Simulation summary

K2UGeO6 (space group P42/m) by r2SCAN+rVV10 → net magnetic moment μ 0.00 μB per atom
KTi2ICl4 (space group C2/m) by r2SCAN+U → net magnetic moment μ 0.00 μB per atom
Mn7Ni2Sb8 (space group Cm) by r²SCAN → net magnetic moment μ 1.53 μB per atom
NaCrS2 (space group R3m) by r²SCAN (remark: the magnetic order is undecided) → net magnetic moment μ 0.75 μB per atom
YAcPdSe3 (space group Cmcm) by r²SCAN → net magnetic moment μ 0.00 μB per atom
SrCdGa (space group P-6m2) by r²SCAN → net magnetic moment μ 0.00 μB per atom
NpRh2Si2 (space group I4/mmm) by r²SCAN → net magnetic moment μ 0.00 μB per atom
CsSnBSe3 (space group P-1) by r2SCAN+rVV10 → net magnetic moment μ 0.00 μB per atom
PbO (space group Cmc21) by HSE06+D3 → net magnetic moment μ 0.00 μB per atom
Pb2ZnMoO6 (space group Cm) by r2SCAN+rVV10 → net magnetic moment μ 0.00 μB per atom
AgBiP2Se6 (space group P-31c) by r2SCAN+rVV10 → net magnetic moment μ 0.00 μB per atom
VB4N4 (space group P63/mmc) by r²SCAN → net magnetic moment μ 0.00 μB per atom
La2HfO4Cl2 (space group I4/mmm) by HSE06 → net magnetic moment μ 0.00 μB per atom
MgAl2SiAs4 (space group Pmn21) by r²SCAN → net magnetic moment μ 0.00 μB per atom
Be13Al (space group Fm-3c) by r2SCAN+rVV10 → net magnetic moment μ 0.00 μB per atom
Ba2Sr2As2Te (space group R-3m) by r2SCAN+rVV10 → net magnetic moment μ 0.00 μB per atom
EuHg (space group Pm-3m) by r²SCAN → net magnetic moment μ 0.00 μB per atom
CsRbAl2F8 (space group P4/mmm) by r²SCAN → net magnetic moment μ 0.00 μB per atom
InCr3S6 (space group R-3) by r²SCAN → net magnetic moment μ 0.00 μB per atom
Ra2MnCl6 (space group R-3) by r²SCAN → net magnetic moment μ 0.00 μB per atom
LiPt2Cu (space group Cmmm) by r²SCAN → net magnetic moment μ 0.00 μB per atom
NaBeP (space group P4/nmm) by r²SCAN → net magnetic moment μ 0.00 μB per atom
CuGe4P3 (space group Pmm2) by r²SCAN → net magnetic moment μ 0.00 μB per atom
CuNI (space group Pnnm) by r²SCAN → net magnetic moment μ 0.00 μB per atom
MgAuGa2 (space group P63/mmc) by r²SCAN → net magnetic moment μ 0.00 μB per atom
ThScPd (space group Pnma) by r²SCAN → net magnetic moment μ 0.00 μB per atom
ThCo2Ni3 (space group P6/mmm) by r²SCAN → net magnetic moment μ 0.59 μB per atom
SrHgTi2O6 (space group Immm) by PBE → net magnetic moment μ 0.00 μB per atom
SrZn2N2 (space group P-3m1) by r2SCAN+rVV10 → net magnetic moment μ 0.00 μB per atom
Cs3In8Pb (space group I-4m2) by r²SCAN → net magnetic moment μ 0.00 μB per atom
Cr4Sb3AsO16 (space group Pmm2) by r2SCAN+U → net magnetic moment μ 0.00 μB per atom
RbZn2AlAs2Se (space group P42/mmc) by r2SCAN+rVV10 → net magnetic moment μ 0.00 μB per atom